Calculated properties

Within r2SCAN+rVV10, a 2-atom Fe cluster on Cu(111) (lowest form found, unreacted with the surface) (remark: this method missed its lab check) is found to have an energy released per atom when isolated adatoms aggregate into the cluster (positive if exothermic) of 0.17 eV, an energy to remove one atom from the cluster as an isolated adatom of 0.34 eV, a formation energy per atom relative to the bulk metal of 1.70 eV and a per-atom atomisation energy of the adsorbed cluster into gas-phase atoms, leaving the clean slab of 3.19 eV.
Within HSE06+D3(BJ)//r2SCAN+rVV10, Zn_2 on single-layer MoTe$_2$ (lowest form found, unreacted with the surface) (remark: the same calculation in r2SCAN+rVV10 missed its lab check) is found to have an energy released per atom when isolated adatoms aggregate into the cluster (positive if exothermic) of -0.06 eV, an energy to remove one atom from the cluster as an isolated adatom of -0.11 eV and a per-atom atomisation energy of the adsorbed cluster into gas-phase atoms, leaving the clean slab of 0.42 eV.